Simulation summary

Task: estimate the optB86b-vdW result for a (100)-oriented surface of lanthanum titanium trioxide (LaTiO3) in C2/m (13.1-Å-thick slab).
Answer: electron work function 2.1 eV

Task: estimate the DFT-PBEsol result for InGa6N4Sb3 in Cm.
Answer: ΔH_f -0.1 eV per atom

Q: What does r2SCAN+rVV10 give for Fe_{Co} in SrCo2Ga3 in Cmcm (on 1 of 8 sublattice sites)?
A: The spin polarization around the Fermi energy is -24.23 % and the largest atomic spin magnetic moment is 2.624 Bohr magnetons.

Q: What does PET-OMat-S (machine-learned potential) give for the (110) Pd4AuZn5 surface in P4/mmm (8.1-Å-thick slab)?
A: The E_surf is 1.1 J/m².

Q: What does DFT-PBEsol give for Li2AgMnCl6 in P1?
A: The incompressibility is 30 GPa.

Q: What does DFT-PBEsol give for N_{O} (6-fold site) in Ca4O3F2 in C2/m (on 1 of 9 sublattice sites)?
A: The total spin moment m_s of the cell is 1 Bohr magnetons.

Task: estimate the DFT-r2SCAN result for Zn substituting for Cu in LaCu3O4 in Pm-3n (1 in 12).
Answer: cell length a 5.753 Å, average of the 4 shortest interatomic distances from the doping site 2.043 Å and volumetric strain based on volume per atom 0.581 %

Task: estimate the HISS result for P_{C} (next to 1 H) in ZnC4H2O4 in C2/c (dopant: P, 4.17%) (remark: doubtful).
Answer: computed maximum gap around the Fermi energy 2.978 eV

Task: estimate the DFT-PBEsol result for Au12Ag3Zn in P4/mmm.
Answer: DOS near E_F (about ±0.4 eV) 0.288 states/eV per atom

Q: What does DFT-r2SCAN give for Ga_{Si} (5-fold site) in Sr2Pd4ZnSi3 in P-4m2 (dopant: Ga, 16.7%)?
A: The DOS near E_F (about ±0.4 eV) is 0.479 states/eV per atom.

Task: estimate the PBEsol+DMFT result for Ru_{Ir} (site 2 of 3) in Y2FeIr4P3 in C222 (on 1 of 12 sublattice sites).
Answer: maximum dynamically screened moment of a d shell in the paramagnetic state 2.166 Bohr magnetons and largest instantaneous d-shell moment m_inst 2.487 Bohr magnetons

Q: What does PBEsol+DMFT give for Cl_{O} (site 1 of 4) in alpha-copper diarsenate (on 1 of 28 sublattice sites) (remark: not the ground state; doubtful: the run may have ended in a false, metastable or unconverged electronic or spin state)?
A: The maximum dynamically screened moment of a d shell in the paramagnetic state is 0.965 Bohr magnetons and the largest instantaneous d-shell moment m_inst is 0.993 Bohr magnetons.

Q: What does DFT-HSE06 give for V5Mo3 in P4/mmm?
A: The DOS near E_F (about ±0.4 eV) is 0.888 states/eV per atom.

Q: What does DFT-HSE06 give for Ge9C in Imm2 (remark: doubtful: it includes the strain energy of another functional's geometry)?
A: The ΔH_f is 0.2 eV per atom.

Q: What does DFT-HSE06 give for Mo_{V} (site 1 of 2) in ordered Ta0.5Nb0.5VO3 in R3 (on 1 of 8 sublattice sites)?
A: The DOS near E_F (about ±0.4 eV) is 0.035 states/eV per atom, the spin polarization around the Fermi energy is -58.39 %, the total spin moment m_s of the cell is 15 Bohr magnetons and the largest atomic spin magnetic moment is 2.266 Bohr magnetons.

Q: What does DFT-PBEsol give for Pb_{In} in Ca2Cu3InGa4 in P-4m2 (on 1 of 4 sublattice sites)?
A: The substitution energy E_sub is 0.5 eV.